DFT results

[r2SCAN] amorphous InGaZnO4, Zn atom (bonded to 4 O; 3.62 Å from the defect) at interstitial H (charge -1; as a hydroxyl; nearest metals Ga at 2.3 Å, In at 2.8 Å, In at 2.9 Å, In at 3.2 Å and In at 3.3 Å) (remark: such values missed their lab check; a learned potential made the glass; it may ionize in a larger cell; metals trap two of the electrons, and in HSE06 such forms are almost never as stable as charge +1): QCC C_Q for Zn-67 = 27.5 MHz, quadrupolar asymmetry parameter ηQ = 0.55